PBEsol on HSE06 geometries gives a vanadium dopant on a Si site neighboring interstitial F in 4H-carborundum (4H polytype, charge -2, spin 1, on the hexagonal site of Si, about Cs symmetry, nucleus: V with 1 F at 1.92 Å and 4 C at 2.03 to 2.09 Å, part of the defect and with the most spin) (remark: not checked against measurements) a quadrupole coupling constant e²qQ/h for ⁵¹V of 9.45 MHz.